Calculated properties

formula & space group & case & theory & remark & M_tot(with vacancy) − M_tot(pristine) [Bohr magnetons] \\
\hline
Sr4SiSe2 & I-42d & neutral Se vacancy & r2SCAN & - & 0.00 \\
Na4AgAsSe & Imma & neutral Ag-site vacancy (V_Ag) & r2SCAN & unsure & 0.00 \\
LiNbO2 & P6_3/mmc & neutral Nb-site vacancy (V_Nb) & r2SCAN & - & 1 \\
fresnoite-type Ba2TiGe2O8 & P4bm & neutral O-site vacancy (V_O) & r2SCAN & - & 0.00 \\
CoNbO4 & I4_1md & neutral O-site vacancy (V_O) & r2SCAN & - & 0.00 \\
La19Ir4In17 & P4/m & neutral In-site vacancy (V_In) & r2SCAN & - & 0.00 \\
Sc5ZrN4 & P6_3/mmc & neutral N-site vacancy (V_N) & r2SCAN+rVV10 & - & 0.74 \\
KInTe2 & I4/mcm & neutral Te vacancy & r2SCAN+rVV10 & - & 0.00 \\
AgIn3As2Se2 & P-4m2 & neutral Se-site vacancy (V_Se) & r2SCAN+rVV10 & - & 0.00 \\
Mn3FeAl2Ta2N8 & Pc & neutral Ta-site vacancy (V_Ta) & r2SCAN & - & -5 \\
Gd4Y12O23 & P1 & neutral Gd-site vacancy (V_Gd) & r2SCAN & - & 6 \\
TmHfN2 & Fd-3m & neutral N vacancy & r2SCAN & 4f moments left out & 0.00 \\
La3Mg2Ag4As6 & P31m & neutral La-site vacancy (V_La) & r2SCAN & - & 0.00 \\
HgCd3Ta4O14 & Pmna & neutral O-site vacancy (V_O) & HSE06 & - & 0.00 \\
ScGeSe & P4/nmm & neutral Sc vacancy & r2SCAN & - & 0.00 \\
WMo35N19 & Cm & neutral N-site vacancy (V_N) & r2SCAN & - & 0.00 \\
K2Mo3O10 & C2/c & neutral O-site vacancy (V_O) & r2SCAN & - & 2 \\
AlGeSe & P-3m1 & neutral Se-site vacancy (V_Se) & r2SCAN+rVV10 & - & 0.00 \\
BiSc6Se4 & Cmcm & neutral Se vacancy & r2SCAN & - & 1.89 \\
Cd2SnSiAs4 & I-4 & neutral Cd-site vacancy (V_Cd) & r2SCAN+rVV10 & - & 0.00 \\
Na3Al2V3O12 & Ia-3d & neutral O-site vacancy (v_O) & r2SCAN & - & 0.00 \\
MgCdSe2 & I-42d & neutral Se vacancy & r2SCAN+rVV10 & - & 0.00 \\
TiNbC & P3m1 & neutral C-site vacancy (V_C) & r2SCAN & - & -6.24 \\
NaCa2NiCl3 & P4/mmm & neutral Cl-site vacancy (V_Cl) & r2SCAN+rVV10 & - & 1 \\
Cd16S15 & I-43m & neutral Cd vacancy & r2SCAN+rVV10 & - & 0.00 \\
Ba12V4O19 & C2/m & neutral O-site vacancy (v_O) & r2SCAN & - & -2 \\
Ba2HfOsO6 & Fm-3m & neutral O-site vacancy (V_O) & PBEsol & - & 0.08 \\
NiAlO(AsO4) & P-1 & neutral O-site vacancy (V_O) & r2SCAN+U & - & 0.00 \\
TiMn2Co4Sb3 & I-4m2 & neutral Co-site vacancy (V_Co) & r2SCAN & - & -2.91 \\
ordered AlSe0.5S0.5 & R3m & neutral Al-site vacancy (V_Al) & r2SCAN & - & 1 \\
corundum-type Mg4Nb2O9 & - & neutral O-site vacancy (V_O) & r2SCAN & - & 0.00 \\
orthorhombic Al2Mo3O12 & - & neutral O-site vacancy (V_O) & HSE06 & - & 0.00 \\